Task: estimate the r2SCAN+rVV10//rev-vdW-DF2 result for the c-C5* → CCCCC* step on the Ir (111) facet (ring-C5: a ring of bare carbon atoms) (remark: not checked against measurements).
Answer: reaction energy (each species adsorbed separately) -1.33 eV